DD-PBE0 on HSE06 geometries gives N incorporated on the O sublattice complexed with a Li interstitial defect in baddeleyite-type hafnium oxide (charge +1, spin 1/2, on the O site with 3 Hf at a mean 2.08 Å, about C1 symmetry, nucleus: Hf with 6 O at 2.05 to 2.24 Å and 1 N at 2.14 Å, 2.14 Å from the atom with the most spin) (remark: this charge is never the stable one) a Voronoi spin population of the atom of 0.004 electrons.
PBEsol on HSE06 geometries gives Ti incorporated on the Si sublattice complexed with an O interstitial defect in 4H-silicon carbide (4H polytype, charge -1, spin 1/2, on the quasi-cubic site of Si, about Cs symmetry, nucleus: Ti with 1 O at 1.95 Å and 4 C at 2.03 to 2.08 Å, part of the defect and with the most spin) (remark: this charge is never the stable one; sensitive to the k-mesh) a Voronoi spin population of the atom of 0.310 electrons.